DFT results

* gallium nitride (GaN), silicon substituting for gallium complexed with manganese substituting for gallium, charge +1, spin 2, about Cs symmetry, nucleus: N with 1 Mn at 1.94 Å and 3 Ga at 1.95 to 1.98 Å, 1.94 Å from the atom with the most spin: HSE06 ¹⁴N Fermi contact hyperfine constant -2.33 MHz, dipolar hyperfine coupling T of ¹⁴N (A∥ = A_iso + 2T) -1.39 MHz, CQ(¹⁴N) 0.82 MHz, electric field gradient asymmetry parameter 0.19, local spin population from Voronoi analysis -0.051 electrons, local s-channel spin population (PAW-sphere projection) -0.005 electrons
* wurtzite AlN [P63mc], Ge on Al's site next to interstitial N, charge +1, spin 1/2, about Cs symmetry, nucleus: N with 1 N at 1.34 Å, 1 Ge at 1.83 Å and 1 Al at 1.88 Å, part of the defect and with the most spin: PBEsol on HSE06 geometries ¹⁴N Fermi contact hyperfine constant 11.9 MHz, dipolar hyperfine coupling T of ¹⁴N (A∥ = A_iso + 2T) 25.9 MHz, CQ(¹⁴N) -2.34 MHz, local spin population from Voronoi analysis 0.503 electrons
* h-BN [P63/mmc], Si on B's site next to a vacancy of N, at the measured lattice, charge +1, spin 1/2, about C2 symmetry, nucleus: N with 3 B at 1.42 to 1.47 Å, 1.42 Å from the atom with the most spin, mean of 2 alike: r²SCAN on HSE06 geometries (remark: in a test radical the isotropic part was over 25% off the all-electron value) ¹⁴N Fermi contact hyperfine constant 2.57 MHz, dipolar hyperfine coupling T of ¹⁴N (A∥ = A_iso + 2T) 0.92 MHz